DFT results

At the GW (G0W0@PBEsol) level, BaSrCa4P4 (barium strontium calcium phosphide) (C2/m, #12) shows a calculated lowest direct bandgap of 2.558 eV. According to LC-ωPBE, SrCd2Cl6 (strontium cadmium chloride) (C2/m, #12) has a calculated lowest direct bandgap of 10.48 eV.